PET-OMat-S (machine-learned potential) gives KAg<sub>3</sub>ZrSe<sub>4</sub> (P-43m, cubic) (+0.8% uniaxial strain along [110]) an energy relative to the unstrained cell of 0.092 meV/atom and a uniaxial stress, positive in tension of 0.090 GPa.
MEAM (force field) predicts that MoPt2-type VPt<sub>2</sub> (-2.25% biaxial strain in the (010) plane) has an energy relative to the unstrained cell of 17.41 meV/atom and a mean in-plane stress, positive in tension of -8.491 GPa.
OFR2 predicts that ScInAl<sub>2</sub>N<sub>4</sub> (P2/m, monoclinic) (+2% biaxial strain in the (001) plane) has an energy relative to the unstrained cell of 12.54 meV/atom and a mean in-plane stress, positive in tension of 9.844 GPa.
DFT-PBEsol gives Al<sub>2</sub>AsSb (I-42d, tetragonal) (-1.2% biaxial strain in the (001) plane) an energy relative to the unstrained cell of 2.239 meV/atom and a mean in-plane stress, positive in tension of -1.141 GPa.
PET-OMat-S (machine-learned potential) gives CoAuBi<sub>3</sub> (P2<sub>1</sub>/m, monoclinic) (+2% biaxial strain in the (001) plane) an energy relative to the unstrained cell of 4.361 meV/atom and a mean in-plane stress, positive in tension of 1.339 GPa.
vdW-DF3-opt1 predicts that CsHF (C2/m, monoclinic) (-1.5% uniaxial strain along [100]) has an energy relative to the unstrained cell of 0.720 meV/atom and a uniaxial stress, positive in tension of -0.713 GPa.
PET-OMat-S (machine-learned potential) predicts that B2 TiCo (Pm-3m, cubic) (+1% biaxial strain in the (110) plane) has an energy relative to the unstrained cell of 1.995 meV/atom and a mean in-plane stress, positive in tension of 2.379 GPa.
PET-OMAD-S+D3(BJ) (machine-learned potential) predicts that MgHg2Zn3Te6 (P3m1) (-2.4% uniaxial strain along [0001]) has an energy relative to the unstrained cell of 3.687 meV/atom and a uniaxial stress, positive in tension of -1.643 GPa.
revPBE0 gives chalcopyrite ZnGeSb<sub>2</sub> (+1.5% biaxial strain in the (001) plane) an energy relative to the unstrained cell of 4.289 meV/atom and a mean in-plane stress, positive in tension of 1.326 GPa.
r²SCAN+SOC predicts that AgHg<sub>2</sub>InS<sub>4</sub> (I-42m, tetragonal) (+1% uniaxial strain along [001]) has an energy relative to the unstrained cell of 0.184 meV/atom and a uniaxial stress, positive in tension of 0.238 GPa.
DFT (r2SCAN) gives BaSrTe<sub>2</sub> (P4/mmm, tetragonal) (+1% uniaxial strain along [001]) an energy relative to the unstrained cell of 0.859 meV/atom and a uniaxial stress, positive in tension of 0.701 GPa.
DFT (r2SCAN) gives GaAlN<sub>2</sub> (Pmmn, orthorhombic) (-3% biaxial strain in the (100) plane, other dimensions held) an energy relative to the unstrained cell of 37.26 meV/atom and a mean in-plane stress, positive in tension of -23.71 GPa.
DFT (r2SCAN) predicts that Sc<sub>2</sub>InN<sub>3</sub> (I4/mmm, tetragonal) (+1.5% biaxial strain in the (001) plane) has an energy relative to the unstrained cell of 5.762 meV/atom and a mean in-plane stress, positive in tension of 5.279 GPa.
PBEsol+D3 predicts that Na<sub>2</sub>LiAg<sub>3</sub>C<sub>6</sub> (R32, rhombohedral) (+2.25% uniaxial strain along [11-20], other dimensions held) has an energy relative to the unstrained cell of 0.881 meV/atom and a uniaxial stress, positive in tension of 0.654 GPa.
DFT-PBEsol gives dimagnesium silicate (P-3m1, trigonal) (+1.2% uniaxial strain along [1-100]) an energy relative to the unstrained cell of 0.602 meV/atom and a uniaxial stress, positive in tension of 1.503 GPa.
MACE-MPA-0 (machine-learned potential) predicts that Sc<sub>2</sub>TeS (P6<sub>3</sub>/mmc, hexagonal) (-3.6% biaxial strain in the (0001) plane, other dimensions held) has an energy relative to the unstrained cell of 34.06 meV/atom and a mean in-plane stress, positive in tension of -7.981 GPa.